We ran HSE06 on a neutral Zn-on-Se antisite (site 2 of 3) in SSeZn2 (P1) (36 atoms per supercell) (remark: doubtful) and found that its total magnetization of the cell is 2 μB. When a neutral vacancy on the Rb sublattice in NaORb (P4/nmm) (24 atoms per supercell) is calculated with mBEEF, the total magnetization of the cell is 1 μB and the maximum site-projected spin moment is 0.164 μB. We ran PBEsol on the neutral H interstitial in F6PdSr (R-3) (32 atoms per supercell) and found that its total magnetization of the cell is 1 μB and its maximum site-projected spin moment is 0.596 μB. When a neutral Sr vacancy (site 2 of 2) in Sr4TiCoO8 (Cmmm) (28-atom cell) is calculated with r2SCAN+rVV10, the total magnetization of the cell is 4 μB and the maximum site-projected spin moment is 1.284 μB. When P replacing S (site 3 of 4) in AgAsRb2S4 (P-1) (on 1 of 16 sublattice sites) is calculated with r2SCAN, the total magnetization of the cell is 1 μB and the maximum site-projected spin moment is 0.322 μB. When Mo replacing Nb in ScNbO4 (scandium niobate) (Pnc2) (on 1 of 4 sublattice sites) is calculated with PBEsol, the total magnetization of the cell is 1 μB and the maximum site-projected spin moment is 0.500 μB. When N replacing O (next to 1 Fe) in FeK2NaO3 (Cmme) (on 1 of 12 sublattice sites) is calculated with mTASK, the total magnetization of the cell is 1 μB and the maximum site-projected spin moment is 4.023 μB. We ran r2SCAN on a neutral Br vacancy (next to 1 Sc) in KNa2ScBr6 (R3) (40-atom cell) and found that its total magnetization of the cell is 1 μB and its maximum site-projected spin moment is 0.385 μB. When In replacing Mg (site 2 of 2) in CdMg2Te6Zn3 (P1) (on 1 of 4 sublattice sites) is calculated with HSE06 (remark: doubtful), the total magnetization of the cell is 0.000 μB and the maximum site-projected spin moment is 0.000 μB. We ran r2SCAN+D3(BJ)-ATM on Hf replacing In (site 2 of 2) in monoclinic indium vanadate (C2/m) (on 1 of 4 sublattice sites) and found that its total magnetization of the cell is 1 μB and its maximum site-projected spin moment is 0.373 μB. We ran BLYP on C substituting for S in rock-salt CdS (Fm-3m) (1 in 16) (remark: doubtful: the moment doesn't fit the electron count, so bands are partly filled on this k-mesh) and found that its total magnetization of the cell is 1.233 μB and its maximum site-projected spin moment is 0.350 μB. We ran TASK on Cr replacing Sc in 2H-CuO2Sc (P63/mmc) (25% Cr-doped) and found that its total magnetization of the cell is 2.992 μB and its maximum site-projected spin moment is 3.210 μB.